Calculated properties

When Pd₅Al₂ (No. 15) is calculated with DFT-PBEsol, the density of states within about 0.4 eV of the Fermi level is 0.409 states/eV per atom.
When ZrCo₆Ge₄Si₂ (No. 187) ((0001) in-plane biaxial strain of +2%) is calculated with DFT-PBEsol, the density of states within about 0.4 eV of the Fermi level is 0.712 states/eV per atom, the energy relative to the unstrained cell is 10.81 meV/atom and the mean in-plane stress, positive in tension is 6.802 GPa.
We ran DFT (r2SCAN) on CuPbF₆ (No. 147) and found that its density of states within about 0.4 eV of the Fermi level is 0.227 states/eV per atom and its largest spin moment on one atom is 0.992 μB.
We ran DFT-PBEsol on Ag₅Pd₅Sn₂ (No. 47) (Pmmm-type order, 33% pairs of dissimilar atoms) and found that its density of states within about 0.4 eV of the Fermi level is 0.356 states/eV per atom and its energy relative to the Pmmm order with 67% unlike pairs is 18.31 meV/atom.
We ran hybrid DFT (HSE06) on TiAlN₂ (No. 156) and found that its density of states within about 0.4 eV of the Fermi level is 0.299 states/eV per atom.
When La₃Y₃P₂As₄ (No. 5) is calculated with DFT (r2SCAN), the density of states within about 0.4 eV of the Fermi level is 0.086 states/eV per atom.
We ran BEEF-vdW on Co6NiTa2Sn2 (P3m1) and found that its density of states within about 0.4 eV of the Fermi level is 1.185 states/eV per atom.
We ran DFT-PBEsol on Ti₃Ru₄Ge₄ (No. 71) and found that its density of states within about 0.4 eV of the Fermi level is 0.819 states/eV per atom.